Computed values

## NbMn₄Al (space group F4̄3m, no. 216)
DFT-r2SCAN results
formation energy per atom: 0.07 eV/atom

## BeCuAgSnTe₄ (space group I4̄, no. 82)
MACE-MPA-0 (machine-learned potential) results
formation energy per atom: -0.23 eV/atom

## CuAgCdSnS₄ (space group I4̄, no. 82)
DFT-PBEsol results
formation energy per atom: -0.41 eV/atom

## K₂SrSnS₄ (space group I4̄2m, no. 121)
PBEsol+D3 results
formation energy per atom: -1.43 eV/atom

## InPOTeSe₂ (space group P1, no. 1)
DFT (LDA) results
remark: doubtful: it includes the strain energy of another functional's geometry
formation energy per atom: -0.58 eV/atom

## TaNb3C3 (space group R3m)
DFT-PBEsol results
formation energy per atom: -0.61 eV/atom

## SrPtCu4 (space group P-6m2)
TM results
formation energy per atom: -0.16 eV/atom

## SrCa₂Al (space group P4/mmm, no. 123)
DFT (LDA) results
formation energy per atom: -0.10 eV/atom

## ordered Mg₁.₅Cd₀.₅Cu (space group P4/mmm, no. 123)
optB88-vdW results
formation energy per atom: -0.13 eV/atom

## VRuNiAu (space group Pmmm)
DFT-PBEsol results
formation energy per atom: -0.06 eV/atom

## MgMoPt₆ (space group P4/mmm, no. 123)
DFT-HSE06 results
remark: doubtful: it includes the strain energy of another functional's geometry
formation energy per atom: -0.52 eV/atom

## KTlSn₂Br₆ (space group R3, no. 146)
PET-OMat-S (machine-learned potential) results
formation energy per atom: -1.15 eV/atom

## CuLuS₂ (space group R3̄m, no. 166)
DFT-r2SCAN results
formation energy per atom: -1.41 eV/atom

## Hf3SeS2 (space group Cmcm)
DFT-HSE06 results
formation energy per atom: -1.40 eV/atom

## ZrTa3Al2C2 (space group P3m1)
r2SCAN+rVV10 results
formation energy per atom: -0.65 eV/atom

## V₃Si₂ (space group P4/mbm, no. 127)
DFT-HSE06 results
formation energy per atom: -0.61 eV/atom

## InGaPBi (space group P3m1)
PET-OMAD-S (machine-learned potential) results
formation energy per atom: -0.06 eV/atom

## TiAlC (space group P4/nmm, no. 129)
RPA@r2SCAN results
formation energy per atom: -0.49 eV/atom

## ordered MgAu₂Se₁.₅S₂.₅ (space group P1, no. 1)
r2SCAN+rVV10 results
remark: doubtful: it includes the strain energy of another functional's geometry
formation energy per atom: -0.51 eV/atom

## ordered Hf₀.₇₅Zr₀.₂₅C (space group P6̄m2, no. 187)
DFT-HSE06 results
remark: doubtful: it includes the strain energy of another functional's geometry
formation energy per atom: -0.82 eV/atom

## Y₂Sc₂AlN₅ (space group R3m, no. 160)
DFT-HSE06 results
formation energy per atom: -1.69 eV/atom

## Sr₂AuP (space group Fm3̄m, no. 225)
DFT-r2SCAN results
formation energy per atom: -1.04 eV/atom

## Mg₄ZnAl (space group I422, no. 97)
DFT-r2SCAN results
formation energy per atom: -0.02 eV/atom

## Fe7Co (space group R-3m)
SCAN+rVV10 results
remark: doubtful: it includes the strain energy of another functional's geometry
formation energy per atom: -0.07 eV/atom